{"compound": "Hf2TaMn3", "space_group": "P63/mmc", "system": "(0001) surface", "method": "r²SCAN", "E_surf [J/m²]": 2.34}
{"compound": "SnSe3", "space_group": "P21/m", "system": "(10-1) surface", "method": "r2SCAN+rVV10", "E_surf [J/m²]": 0.24}
{"compound": "Ta8Ir(3 0 1) surface", "space_group": "I4/mmm, tetragonal", "method": "r2SCAN+rVV10", "E_surf [J/m²]": 2.99}
{"compound": "MgMnTi2O6", "space_group": "R3", "system": "(01-12) surface", "method": "r²SCAN", "E_surf [J/m²]": 1.26}
{"compound": "zircon-type HoPO4(3 1 0) surface", "method": "r2SCAN+rVV10", "E_surf [J/m²]": 1.19}
{"compound": "Y2Ag3(1 1 2) surface", "space_group": "I4/mmm, tetragonal", "method": "r²SCAN", "E_surf [J/m²]": 1.15}
{"compound": "Na2MgSnTe4", "space_group": "C2", "system": "(110) surface", "method": "r2SCAN+rVV10", "E_surf [J/m²]": 0.32}
{"compound": "BS(0001) surface", "space_group": "R3m, rhombohedral", "method": "r2SCAN+rVV10", "E_surf [J/m²]": 0.15}
{"compound": "Cu2SnTe3(1 0 1) surface", "space_group": "Imm2, orthorhombic", "method": "r2SCAN+rVV10", "E_surf [J/m²]": 0.42}
{"compound": "Ho2S(3 0 1) surface", "space_group": "Pnma, orthorhombic", "method": "r²SCAN", "E_surf [J/m²]": 0.95}
{"compound": "CsTmS2", "space_group": "R-3m", "system": "(10-11) surface", "method": "r2SCAN+rVV10", "E_surf [J/m²]": 0.61}
{"compound": "Ca2MgPd2", "space_group": "Immm", "system": "(013) surface", "method": "PBEsol", "E_surf [J/m²]": 0.89}